Calculated properties

Formula	System	Method	Remark	Result
breaking of the Si-N bond by HF₂⁻(aq) in SiN_x modeled as the cluster SiF₃-N(SiH₃)₂	microsolvated by 6 extra waters, 1 mol/L etchant, associative route	PBE0-D3(BJ)/SMD//B3LYP-D4	this method missed its lab check	Gibbs free energy of the fourth transition state (Si-N bond cleavage) relative to the separated reactants at 25 °C -33.7 kJ mol⁻¹; free energy of the product complex with respect to the isolated reactants at 25 °C -44.4 kJ mol⁻¹
the aqueous cleavage of the Si-O bond of Si(OH)2F-OSi(OH)3 (a cluster model of SiO2) by HF	1 further explicit water, etchant at 1 mol/L, associative path	ωB97M-V/SMD//B3LYP-D4	this method missed its lab check	Gibbs free energy of the fourth transition state (Si-O bond cleavage) relative to the separated reactants at 25 °C 32.5 kJ mol⁻¹; free energy of the product complex with respect to the isolated reactants at 25 °C 11.7 kJ mol⁻¹
the aqueous cleavage of the Si-O bond of SiF3-OTi(OH)3 (a cluster model of a silicate of Ti) by OH⁻	3 further explicit waters, etchant at 1 mol/L, associative path	ωB97M-V/C-PCM//B3LYP-D4	this method missed its lab check; includes the metal's uptake of water; the metal may hold too few waters; forms with a further bridge, which can be much lower, were left out	Gibbs free energy of the fourth transition state (Si-O bond cleavage) relative to the separated reactants at 25 °C -16.3 kJ mol⁻¹; free energy of the product complex with respect to the isolated reactants at 25 °C -63.1 kJ mol⁻¹
wet-etch reaction in which aqueous F⁻ breaks the Si-Si bond of silicon modeled as a SiF₃-SiH(SiH₃)₂ cluster	microsolvated by 3 extra waters, 1 mol/L etchant, associative route	DLPNO-CCSD(T)/CBS//B3LYP-D4 plus ωB97M-V/SMD solvation	this method missed its lab check; in ωB97M-V/SMD it lies below a neighboring minimum, so is no barrier from that side	G(TS4) − G(separated reactants) at 25 °C (TS4 involving 2 H transfers) 13.9 kJ mol⁻¹
the aqueous cleavage of the Si-O bond of Si(NH2)3-OSiH3 (a cluster model of silicon oxynitride) by HF with HCl	3 further explicit waters, etchant at 1 mol/L, its parts already together, associative path	ωB97M-V/SMD//B3LYP-D4	this method missed its lab check	relative Gibbs energy of TS4 (hydrogen transfer, 25 °C, separated reactants taken as zero) -68.1 kJ mol⁻¹; ΔG(INT4) vs. separated reactants (adduct, 25 °C) -69.4 kJ mol⁻¹; free energy of the product complex with respect to the isolated reactants at 25 °C -152.3 kJ mol⁻¹
breaking of the Si-N bond by H₂PO₄⁻(aq) in SiN_x modeled as the cluster Si(NH₂)₂F-N(SiH₃)₂	microsolvated by 3 extra waters, 1 mol/L etchant, associative route	LC-ωPBE-D3(BJ)/SMD//B3LYP-D4	this method missed its lab check; in ωB97M-V/SMD it lies below a neighboring minimum, so is no barrier from that side	relative Gibbs energy of TS4 (hydrogen transfer, 25 °C, separated reactants taken as zero) -37.6 kJ mol⁻¹
HF-mediated Si–N bond cleavage in the SiF₃-NHSiF₃ cluster model of SiN_x in water	microsolvated by 3 extra waters, 1 mol/L etchant, associative route	ωB97M-V/C-PCM//B3LYP-D4	this method missed its lab check	G(TS4) − G(separated reactants) for Si–N cleavage with H transfer at 25 °C -5.0 kJ mol⁻¹; free energy of the product complex with respect to the isolated reactants at 25 °C -25.7 kJ mol⁻¹
cleavage of the Si–N bond in the silicon nitride model cluster Si(OH)₂F-NHSiH₃ by aqueous OH⁻ in the presence of N(CH₃)₄⁺	3 additional explicit water molecules, 1 M preassociated etchant, associative pathway	LC-ωPBE-D3(BJ)/SMD//B3LYP-D4	this method missed its lab check	Gibbs free energy of the fourth transition state (Si-N bond cleavage) relative to the separated reactants at 25 °C -0.6 kJ mol⁻¹; free energy of the product complex with respect to the isolated reactants at 25 °C -49.7 kJ mol⁻¹
two-HF pathway for Zr–O cleavage in the Zr(OH)₃-OZr(OH)₃ model of ZrO₂ in aqueous solution	pathway with the new ligand coordinating to the metal first, 3 additional explicit waters, preformed etchant complex at 1 mol/L	r2SCAN-D4/SMD//B3LYP-D4	this method missed its lab check; includes the metal's uptake of water; the metal may hold too few waters; forms with a further bridge, which can be much lower, were left out	G(TS4) − G(separated reactants) at 25 °C (TS4 involving 2 H transfers) -129.0 kJ mol⁻¹; Gibbs energy of I4 with respect to the separated reactants at 25 °C, intact-bond species with a new non-water group on the metal -132.9 kJ mol⁻¹; free energy of TS5 (Zr-O bond breaking) at 25 °C with respect to the separated reactants -126.3 kJ mol⁻¹; free energy of the product complex with respect to the isolated reactants at 25 °C -153.4 kJ mol⁻¹
breaking of the Si-N bond by H₂F₃⁻(aq) in SiN_x modeled as the cluster Si(NH₂)F₂-N(SiH₃)₂	microsolvated by 3 extra waters, 1 mol/L etchant, associative route	r2SCAN-D4/SMD//B3LYP-D4	this method missed its lab check	G(TS4) − G(separated reactants) at 25 °C (TS4 involving 2 H transfers) -68.1 kJ mol⁻¹; ΔG(INT4) vs. separated reactants (adduct, 25 °C) -95.3 kJ mol⁻¹; free energy of TS5 (Si-N bond breaking) at 25 °C with respect to the separated reactants -70.3 kJ mol⁻¹; free energy of the product complex with respect to the isolated reactants at 25 °C -146.0 kJ mol⁻¹
SiF₃-H with its Si-H bond oxidized by H₂O₂ and F⁻ in aqueous solution	stepwise oxidation by 1 molar preassociated etchant with 3 added explicit waters	r2SCAN-D4/SMD//B3LYP-D4	this method missed its lab check	ΔG‡(TS4) vs. separated reactants, Si-F forms, H transfer, 25 °C 12.4 kJ mol⁻¹; ΔG(INT4) vs. separated reactants (adduct, 25 °C) -1.2 kJ mol⁻¹; Gibbs energy of the fifth transition state relative to the separated reactants (H-O forms, Si-H breaks and O-O breaks, 25 °C) -0.7 kJ/mol; free energy of the product complex with respect to the isolated reactants at 25 °C -483.0 kJ mol⁻¹
the aqueous cleavage of the Ge-O bond of Ge(OH)3-OSiH3 (a cluster model of SiGe's oxide) by oxalic acid	3 further explicit waters, etchant at 1 mol/L, associative path	r2SCAN-D4/SMD//B3LYP-D4	this method missed its lab check; in ωB97M-V/SMD it lies below a neighboring minimum, so is no barrier from that side	relative Gibbs energy of TS4 (hydrogen transfer, 25 °C, separated reactants taken as zero) -5.3 kJ mol⁻¹; Gibbs energy of the sixth transition state relative to the separated reactants, H transfer, 25 °C 18.4 kJ mol⁻¹
Si-O bond cleavage of cluster Si(C₆H₅)(OH)₂-OSiH₃ (modelling a low-k film or a silane monolayer) by aqueous HF with H₃O⁺	3 additional explicit water molecules, 1 M preassociated etchant, associative pathway	ωB97M-V/SMD//B3LYP-D4	this method missed its lab check; in ωB97M-V/SMD it lies below a neighboring minimum, so is no barrier from that side	Gibbs free energy of the fourth transition state (Si-O bond cleavage) relative to the separated reactants at 25 °C 33.5 kJ mol⁻¹
Ge–O bond cleavage by H₃PO₄ in the germanium silicate cluster model GeF₃-OSi(OH)₃ in aqueous solution	microsolvated by 3 extra waters, 1 mol/L etchant, associative route	ωB97M-V/SMD//B3LYP-D4	this method missed its lab check; in ωB97M-V/SMD it lies below a neighboring minimum, so is no barrier from that side	relative Gibbs energy of TS4 (hydrogen transfer, 25 °C, separated reactants taken as zero) -41.2 kJ mol⁻¹; Gibbs free energy of TS5 (H transfer) relative to the separated reactants at 25 °C -34.7 kJ mol⁻¹
HF-mediated Si–N bond cleavage in the SiF₃-N(SiH₃)₂ cluster model of SiN_x in water	with 1 more explicit water and 1 M etchant, adduct-forming associative path	r2SCAN-D4/SMD//B3LYP-D4	this method missed its lab check; no saddle was found, so a constrained structure stands in for it	Gibbs free energy of the fourth transition state (Si-N bond cleavage) relative to the separated reactants at 25 °C -3.5 kJ mol⁻¹
Si–N bond scission in aqueous SiF₃-NHBH₂, a molecular model of SiBN, by H2O with the aid of H₃PO₄	microsolvated by 3 extra waters, 1 mol/L etchant, associative route	LC-ωPBE-D3(BJ)/SMD//B3LYP-D4	this method missed its lab check	Gibbs free energy of the fourth transition state (Si-N bond cleavage) relative to the separated reactants at 25 °C 28.5 kJ mol⁻¹; free energy of the product complex with respect to the isolated reactants at 25 °C -21.6 kJ mol⁻¹
reaction of NH₂OH, via its O atom, with the SiO₂ cluster model SiF₃-OSiH₃ that breaks the Si–O bond in aqueous solution	microsolvated by 3 extra waters, 1 mol/L etchant, associative route	PBE0-D3(BJ)/SMD//B3LYP-D4	this method missed its lab check; in ωB97M-V/SMD it lies below a neighboring minimum, so is no barrier from that side	G(TS4) − G(separated reactants) at 25 °C (TS4 involving 2 H transfers) 19.3 kJ mol⁻¹; Gibbs free energy of TS5 (H transfer) relative to the separated reactants at 25 °C 18.1 kJ mol⁻¹
OH⁻-induced splitting of SiF₃-OSi(OH)₃ (SiO₂ model cluster) at its Si–O bond under aqueous conditions	microsolvated by 4 extra waters, 1 mol/L etchant, associative route	ωB97M-V/C-PCM//B3LYP-D4	this method missed its lab check	Gibbs free energy of TS4 relative to the separated reactants (Si-O cleavage, 2 H transfers) at 25 °C -26.2 kJ mol⁻¹; free energy of the product complex with respect to the isolated reactants at 25 °C -79.2 kJ mol⁻¹